the (10-10) MoIr3 surface (P6_3/mmc) (4.7 Å slab) was studied in hybrid DFT (HSE06), where its WF equals 4.93 eV.
Within hybrid DFT (HSE06), the (110) ZrMoN surface (P4/nmm) (9.0 Å slab) is found to have a WF of 3.66 eV.
Within MACE-MPA-0 (machine-learned potential), Ta3Nb2VN3 (Cm) is found to have an arithmetic mean of the Voigt and Reuss shear moduli of 102.0 GPa, an aggregate Young's modulus Y (VRH) of 272.1 GPa, a highest Gamma-point phonon wavenumber of the calculated cell of 565.1 cm^-1, an enthalpy of mixing ΔH_mix from the Cm end members TaNbN and TaVN of 6.928 meV/atom, a Poisson's ratio νH in the Hill approximation of 0.335 and a longitudinal sound velocity vl (polycrystalline) of 5.977 km s⁻¹.
Within DFT (r2SCAN), Au2AgInSb (P3m1) is found to have a density of states within about 0.4 eV of the Fermi energy of 0.364 states/eV per atom.
Within DFT (PBEsol), In replacing Al in MoCuAl2 (P4/mmm) (25% In substitution) is found to have a density of states within about 0.4 eV of the Fermi energy of 0.554 states/eV per atom, a total spin magnetic moment of the cell of 0.000 μB and a largest on-site spin moment of 0.000 μB.
MgMo4Ir5 (P4/mmm) was studied in HISS, where its calculated bandgap equals 0.00 eV.
Cs6Na3Ir3OCl17 (P1) was studied in DFT (r2SCAN), where its calculated E_LUMO − E_HOMO equals 0.738 eV.
A neutral Te-on-S antisite defect in Zn3S2Te (Imm2) (30-atom supercell) was studied in DD-r2SCANH, where its calculated width of the largest electronic gap close to EF equals 2.737 eV and its calculated E_LUMO − E_HOMO equals 2.737 eV.
Within DFT (r2SCAN), the (110) TaW2Mo8 surface (C2/m) (8.3 Å slab) is found to have an average nearest-neighbor distance of 2.580 angstrom, a separation of the film's two opposite outermost atomic planes of 7.407 angstrom and a minimum nearest-neighbour distance of 2.448 angstrom.
W replacing Zr in ZrSi2 (C2/c) (site fraction 1/10) was studied in optB88-vdW (remark: doubtful: it includes the strain energy of another functional's geometry), where its substitution energy E_sub equals 2.91 eV.
Within DFT (r2SCAN), the (11-20) Zn3Al surface (R-3m) (4.2 Å slab) is found to have a density of states within about 0.2 eV of the Fermi energy of 0.298 states/eV per atom.
Within vdW-DF-cx, a neutral O interstitial in Au2CuIn2Sn (R3m) (24-atom cell) is found to have a density of states within about 0.4 eV of the Fermi energy of 0.354 states/eV per atom.
Within DFT (PBEsol), the (100) ThOsSi3 surface (I4mm) (10.5 Å slab) is found to have a calculated bandgap of 0.00 eV.
Within PET-MAD-S 1.6 (machine-learned potential), the neutral Cu vacancy (site 2 of 2) in Au2Cu (P-62m) (27-atom cell, Au-rich growth conditions) is found to have a formation energy E_f of 0.41 eV.
IrRhGa8Al2 (I422) was studied in DFT (r2SCAN), where its transverse acoustic velocity vT in polycrystalline form equals 2.081 km s⁻¹ and its elastic Debye temperature θD equals 273.9 K.
the (11-20) CoCu6Al surface (R-3m) (8.0 Å slab) was studied in HISS, where its WF equals 4.77 eV.
The (11-20) surface of Rh3Co4 (R-3m) (6.5 Å film) was studied in DFT (LDA) (remark: doubtful: it includes the strain energy of another functional's geometry), where its specific surface energy equals 3.05 J/m2.
A neutral Li interstitial defect in Ba2Lu2O5 (Ima2) (36-atom supercell, referenced to the pure elements) was studied in SCAN+rVV10 (remark: doubtful: it includes the strain energy of another functional's geometry), where its formation energy E_f equals 0.80 eV.
In replacing Sn in VSnS2Se2 (P-3m1) (site fraction 1/4) was studied in HSE03 (remark: doubtful: the run may have ended in a false, metastable or unconverged electronic or spin state), where its total spin magnetic moment of the cell equals 3.862 μB and its largest on-site spin moment equals 1.664 μB.
Within DFT (PBEsol), Pb replacing Ge in ScAlGe (I4/mmm) (site fraction 1/10) is found to have a density of states within about 0.4 eV of the Fermi energy of 0.416 states/eV per atom.
Within DFT (PBEsol), SrMg5Te6 (C2/m) is found to have a volume per atom of 27.5 Å^3/atom.
Within rVV10, P substituting for S (site 1 of 3) in HfPt2S3Se3 (P3m1) (1 in 12) (remark: doubtful: the moment doesn't fit the electron count, so bands are partly filled on this k-mesh) is found to have a total spin magnetic moment of the cell of 0.578 μB and a largest on-site spin moment of 0.080 μB.
Within BEEF-vdW, B replacing Si in eulytite (Bi4Si3O12) (site fraction 1/6) is found to have a total spin magnetic moment of the cell of 0.999 μB and a largest on-site spin moment of 0.202 μB.
Within DFT (PBEsol), In replacing Mg (site 1 of 3) in SrMg6Ga2 (P4/mmm) (site fraction 1/24) is found to have a substitution energy E_sub of -0.45 eV.
MnTe2 (P-3m1) was studied in rVV10, where its total magnetic moment per atom equals 1.03 μB/atom.
A 2D form of ZrSe2Cl2 (C2/m) (number of layers: 1) was studied in HSE12, where its calculated direct band gap equals 2.740 eV.
Bi replacing Si (next to 3 Pt and 6 Zr) in ZrPtSi (P31m) (site fraction 1/9) was studied in hybrid DFT (HSE06) (remark: doubtful: it includes the strain energy of another functional's geometry), where its substitution energy E_sub equals 2.69 eV.
the (110) ZrSi2-type HfGe2 surface (14.7 Å slab) was studied in hybrid DFT (HSE06), where its WF equals 3.30 eV.
Cd2OS (Cmc2_1) was studied in DFT (r2SCAN), where its volume per atom equals 19.0 Å^3/atom.
Within DFT (PBEsol), a neutral Au vacancy in MnAuZn2 (I-4m2) (32-atom cell) is found to have a density of states within about 0.4 eV of the Fermi energy of 0.428 states/eV per atom, a spin polarization near EF of -26.01 %, a total spin magnetic moment of the cell of 29.01 μB and a largest on-site spin moment of 3.612 μB.
The (110) surface of YSc2In2N5 (I4/mmm) (9.3 Å film) was studied in DFT (PBEsol), where its calculated direct band gap equals 0.236 eV.
the (11-20) Ti2ZrMoC4 surface (R3m) (7.8 Å slab) was studied in DFT (LDA) (remark: doubtful: it includes the strain energy of another functional's geometry), where its specific surface energy equals 3.59 J/m2.